Calculated properties

Task: estimate the GW (G0W0@LDA) result for GaAs (gallium arsenide).
Answer: calculated band gap Eg 0.98 eV
Measurements on it find a band gap of 1.42 eV (300 K, bulk).

Task: estimate the PBEsol result for MoSiC2 (space group P63mc) (on the lattice of ZrSiC2).
Answer: calculated band gap Eg 0.00 eV

Task: estimate the GW (G0W0@PBE) result for ordered In0.5Al0.5Sb (space group P-4m2).
Answer: calculated band gap Eg 1.09 eV

Q: What does PBE give for the scandium aluminum nitride ScAl2N3 (space group P3m1)?
A: The calculated band gap Eg is 2.93 eV.

Task: estimate the r2SCAN result for CaC2 (space group I4/mmm) (+1.6% biaxial strain in the (100) plane).
Answer: calculated band gap Eg 1.72 eV

Q: What does GLLB-SC give for Mg3NF3 (space group Pm-3m) (biaxially strained by -1.2% in the (111) plane)?
A: The calculated band gap Eg is 7.24 eV.

Q: What does HSE06@PBE give for the cesium lutetium sulfide CsLuS2 (space group R-3m)?
A: The calculated band gap Eg is 3.00 eV.

Task: estimate the GW (G0W0@PBEsol) result for CsI (cesium iodide) (space group Fm-3m).
Answer: calculated band gap Eg 6.12 eV
In experiments on CsI (Pm-3m), the band gap is 6.2 eV.